DFT results

According to PBE, scheelite SrWO4 (I41/a) (remark: of the electrons alone, at long wavelengths) has an index of refraction of 1.86 and a Δn of 0.00961. Experiment gives it a refractive index of 1.8618 (at 589 nm, in the basal plane).